DFT results

Li2InVF6 in P1 by r²SCAN+U → formation energy -2.88 eV atom⁻¹
C11H11BF2O3S in P-1 by r²SCAN+rVV10 → formation energy -0.55 eV atom⁻¹
Fe2PaTiO6 in P1 by r²SCAN+U → formation energy -2.71 eV atom⁻¹
BaPdSn2 in Cmcm by r2SCAN meta-GGA → formation energy -0.75 eV atom⁻¹
BaLa2MnN4 in Cmcm by r2SCAN meta-GGA → formation energy -1.13 eV atom⁻¹
SrNi2Ga2 in Fddd by r2SCAN meta-GGA → formation energy -0.41 eV atom⁻¹
La3Ir2Pd2Sn4 in Immm by r2SCAN meta-GGA → formation energy -0.81 eV atom⁻¹
CeTh3O8 in Pm-3m by r2SCAN meta-GGA → formation energy -4.07 eV atom⁻¹
K2TiOSe2 in C2/m by r²SCAN+rVV10 → formation energy -1.86 eV atom⁻¹
Mo2Al13 in P-1 by r2SCAN meta-GGA → formation energy -0.10 eV atom⁻¹
NaIn2PuI6 in R3 by r²SCAN+rVV10 → formation energy -1.02 eV atom⁻¹
LaCe2Rh2Pd2Si4 in Immm by r2SCAN meta-GGA → formation energy -1.06 eV atom⁻¹
RbNaZn2Br6 in C2/c by r²SCAN+rVV10 → formation energy -1.33 eV atom⁻¹
VPd6Zn5 in Cmmm by r2SCAN meta-GGA → formation energy -0.51 eV atom⁻¹
Li2CaMnCl6 in R3 by r²SCAN+U → formation energy -2.11 eV atom⁻¹
MnRuRhGa in F-43m by r2SCAN meta-GGA → formation energy -0.50 eV atom⁻¹